Computed values

Crystal & Symmetry & Case & Theory & Remark & Result & observed \\
\hline
Rb$_{2}$K$_{2}$AuBr$_{2}$Cl & P2/m & - & GGA-PBEsol & doubtful & hole mass (harmonic mean over directions) 1.778 m_e & - \\
Nb$_{3}$MoRu$_{2}$ & P4/mmm & +2% (001) biaxial strain & GGA-PBEsol & doubtful & density of states within about 0.2 eV of the Fermi level 0.833 states/eV per atom & - \\
C15 HfNi2 & Fd-3m & - & GGA-PBEsol & - & bulk modulus 197 GPa & - \\
spinel nickel germanate & - & external pressure of 5 GPa & r²SCAN & - & largest spin moment on one atom 1.653 μB; median energy of the optical transitions 8.034 eV & Ni2GeO4 (cubic, Fd-3m) at ambient pressure: ordered moment 2.2 μB (for Ni, 4.2 K) \\
NaCdF3 & R3c & - & HSE06+BSE & - & binding energy of the lowest direct exciton 1.222 eV; reflectance at 589 nm 4.795 %; refractive index at 589 nm 1.561 & - \\
LiCd$_{2}$GaS$_{4}$ & I$\bar{4}$2m & - & HSE & - & calculated band gap 3.1 eV & - \\
La$_{2}$In$_{2}$SeS$_{5}$ & Cm & - & optPBE-vdW & - & electron effective mass 0.20 m_e & - \\
ZrTa3 & Fm-3m & - & SevenNet-l3i5 (machine-learned potential) & - & elastic constant C11 168.3 GPa; elastic constant C12 154.4 GPa; elastic constant C44 -21.21 GPa & - \\
AgMnTe$_{2}$ & R3m & - & BLYP & not the ground state & density of states within about 0.2 eV of the Fermi level 0.474 states/eV per atom; mean Fermi velocity 3.811 10⁵ m/s; spin polarisation near the Fermi level 54.32 %; largest spin moment on one atom 3.933 μB & - \\
SrSc$_{2}$HfO$_{6}$ & P4/mmm & - & MACE-MPA-0 (machine-learned potential) & without LO-TO splitting & highest zone-center phonon 842 cm-1 & - \\
Cs$_{2}$TiF$_{2}$I$_{4}$ & C2/m & - & r²SCAN & doubtful & electron effective mass 2.14 m_e & - \\
IrMn$_{3}$Ag$_{2}$ & Pm & -2% (001) biaxial strain & CHGNet 0.3.0 (machine-learned potential) & doubtful & energy relative to the unstrained cell 4.286 meV/atom; mean in-plane stress, positive in tension -1.867 GPa & - \\
cubic potassium cadmium fluoride & Pm$\bar{3}$m & - & r²SCAN+rVV10 & - & electron effective mass 0.46 m_e & - \\
Sr$_{3}$PbS$_{4}$ & P4/mmm & lattice fixed to that of Sr$_{3}$CaS$_{4}$ & LDA & - & electron effective mass 0.19 m_e & - \\
AsSeI & P$\bar{1}$ & lattice fixed to that of AsSI & DD-r²SCANH & - & calculated smallest direct gap 1.439 eV & - \\
Mg$_{3}$TeSe$_{2}$ & Immm & +2% equibiaxial strain in (010), other strain components zero & WC & - & hole mass (harmonic mean over directions) 0.502 m_e; energy relative to the unstrained cell 7.954 meV/atom; mean in-plane stress, positive in tension 2.622 GPa & - \\